First-principles data

compound  space group  case  method  remark  substitution energy [eV]
PbSnSeTe  #160  Bi_Te, 1/7 substitution  PET-OMat-S (machine-learned potential)  -  1.22
HfZrTiSe6  P3m1  Nb substituting for Zr, 1 in 4  PET-OMAD-S (machine-learned potential)  doubtful: it includes the strain energy of another functional's geometry  1.56
Mo2STe3  P3m1  As substituting for Te (site 2 of 3), 1 in 12  vdW-DF2  doubtful: it includes the strain energy of another functional's geometry  0.59
Rb2PbO3  #36  Al_Pb, 1/6 substitution  PET-OMat-S (machine-learned potential)  -  -3.45